DFT results

LaTiO3 (space group C2/m), (001) surface, 17.5 Å film
functional: AM05
computed E_gap: 0.00 eV
expt.: bulk LaTiO3 (phase not stated): band gap = 0.2 eV (antiferromagnetic insulating state, below 125 K)